At the ωB97M-V with measured sublimation enthalpies and rev-vdW-DF2's formation energy of the solid level, the reaction Co(CO)3(NO)(g) + 9/4 SiH3Cl(g) → CoSi2(s) + 1/4 SiCl2(g) + 3 CO(g) + 7/4 HCl(g) + NH3(g) + H2O(g) (remark: this method missed its lab check) shows a ΔH_298K for the reaction of -3.56 eV.

According to r²SCAN+rVV10, the reaction AlCl* + 2 F* → Al vacancy + AlF2Cl(g) at a top Al atom (originally bonded to 3 O and 3 F) on (0001) surface of fluorinated α-Al$_{2}$O$_{3}$, 15.3 F atoms/nm² (1.37 nm² cell) (remark: not checked against measurements) has an E$_{des}$(etch product) of 3.92 eV.

According to B2GP-PLYP-D3(BJ)//ωB97X-D3(BJ), the gas-phase dissociative electron attachment e⁻ + AlCl2(NMe3) → AlCl(NMe3) + Cl⁻ (remark: not checked against measurements) has a thermochemical onset at 0 K of 0.28 eV.

According to ωB97M-V/SMD//B3LYP-D4, the aqueous oxidation of the Si-H bond of Si(OSiH3)3-H (a cluster model of silicon's native oxide) by H2O2 with NH3 (3 further explicit waters, etchant at 1 mol/L, its parts already together, multistep oxidation) (remark: this method missed its lab check) has a ΔG‡ component at 25 °C from the electronic energy in vacuum of 28.8 kJ/mol, a continuum solvation component of the Gibbs free energy barrier at 25 °C of -5.3 kJ/mol, a ΔZPVE term in ΔG‡ (25 °C) of 5.8 kJ/mol, a thermal enthalpy part of the Gibbs energy barrier at 25 °C of -2.0 kJ/mol and a −TΔ‡S (25 °C) of 63.7 kJ/mol.